DFT results

| Crystal | Symmetry | Case | Method | Remark | Result | observed |
|---|---|---|---|---|---|---|
| Pb2Sc4HfO12 (lead scandium hafnium oxide) | P-1 | - | r²SCAN | - | cell volume per atom 12.2 Å³ per atom | - |
| Cu6Ga6Te5Se7 | P1 | (10-4) face | r²SCAN+rVV10 | - | surface energy γ 0.57 J/m² | - |
| cubic perovskite TlMnF3 | - | - | r²SCAN+U | - | largest atomic magnetic moment 4.26 Bohr magnetons; saturation magnetisation μ_0M_s 0.00 T; lowest energy among non-FM spin configurations, referenced to FM -26 meV per magnetic atom | ordered moment = 4.9 μB (cubic perovskite, for Mn, 4.2 K, neutron diffraction) |
| ZrGeSi | Fdd2 | - | r²SCAN | - | crystal density 6.13 g/cm^3; E_hull (compound itself excluded from the hull) 138 meV atom⁻¹; crystal binding energy relative to isolated atoms 5.26 eV atom⁻¹; D(EF) 0.32 per eV per atom | - |
| orthorhombic PdS2 | - | - | r²SCAN | - | bulk elastic modulus 40 GPa | - |
| Sr2ScAsO6 | Fm-3m | - | r²SCAN | - | heat of formation -2.89 eV atom⁻¹ | - |
| CsLiNi12Sb2O18 | C2/m | - | r²SCAN+U | - | cell volume per atom 11.7 Å³ per atom | - |
| NaTi2N3 (sodium titanium nitride) | Cmc21 | - | r²SCAN | - | bulk elastic modulus 110 GPa | - |
| Mg3TeO6 | R-3 | - | r²SCAN | - | self-trapping energy of the electron polaron 0.49 eV; energy of the self-trapped electron level below the conduction band edge 2.05 eV; small electron polaron binding energy on a metal or metalloid site 0.49 eV | - |
| LiY7Cu16O32 | P2 | - | B3LYP | - | total magnetic moment per atom 0.00 μB/atom | - |
| AgCr2As2S4 | P3m1 | - | r²SCAN | - | bulk elastic modulus 57 GPa | - |
| BaSrSi2N4 | Pbca | - | HSE06 | - | computed electronic band gap 4.09 eV | - |
| La4In2Se7 (lanthanum indium selenide) | P21/m | - | r²SCAN+rVV10 | - | heat of formation -1.78 eV atom⁻¹ | - |
| ZrSb (zirconium antimonide) | Cmcm | (112) face | r²SCAN | - | vacuum work function 3.94 eV | - |
| fcc La | Fm-3m | - | PBEsol | - | total magnetic moment per atom 0.00 μB/atom | - |
| SrAs (strontium arsenide) | P-62m | (10-11) face | r²SCAN | - | surface energy γ 0.76 J/m² | - |
| Li16Zn8Al16Se37S2 | P1 | (100) face | r²SCAN | - | surface energy γ 0.56 J/m² | - |
| VS2 (vanadium sulfide) | P3 | - | r²SCAN+rVV10 | - | E_exf 17.8 meV/Å² | - |
| RbTlTi2O5 | P21/c | - | HSE06 | - | cell volume per atom 16.5 Å³ per atom | - |
| NaNi2SbAs2 | P63/mmc | - | r²SCAN | - | heat of formation -0.29 eV atom⁻¹ | - |
| Ta-Fe-Al compound TaFe4Al2 | R-3m | - | r²SCAN | - | cell volume per atom 13.0 Å³ per atom | - |
| fully lithiated graphite (LiC6) | - | - | r²SCAN | - | cell volume per atom 8.4 Å³ per atom | - |
| MoN2 (molybdenum nitride) | Fd-3m | (100) face | r²SCAN+rVV10 | may be polar | surface energy γ 1.67 J/m² | - |
| Ag | C2/m | no spin | r²SCAN+rVV10 | - | heat of formation 0.09 eV atom⁻¹ | - |
| Na2CuSb (sodium copper antimonide) | Cmcm | (110) face | r²SCAN+rVV10 | - | surface energy γ 0.48 J/m² | - |
| Y-Ru-Pd compound Y8Ru3Pd21 | Fm-3m | - | r²SCAN | - | computed electronic band gap 0.00 eV | - |
| Sc2AlC (scandium aluminum carbide) | P63/mmc | - | PBEsol | - | cell volume per atom 17.2 Å³ per atom | - |
| Ca2YAgAsBr5 | P3m1 | neutral vacant Br site (Va_Br) | r²SCAN+rVV10 | - | change in net magnetic moment per vacancy 0.00 Bohr magnetons | - |
| Mg4Ir7As6 | Im-3m | - | r²SCAN | - | total magnetic moment per atom 0.00 μB/atom | - |
| Co-Ni compound Co3Ni | Pmma | - | r²SCAN | - | largest atomic magnetic moment 1.98 Bohr magnetons; saturation magnetisation μ_0M_s 1.67 T; magnitude of the spin polarisation of the Fermi-level density of states 63 %; lowest energy among non-FM spin configurations, referenced to FM 49 meV per magnetic atom | - |
| SrTeO3 | P21/m | - | HSE06 | - | computed electronic band gap 3.13 eV | - |
| LuScO2 (lutetium scandium oxide) | R-3m | (01-12) face | r²SCAN | - | surface energy γ 0.97 J/m² | - |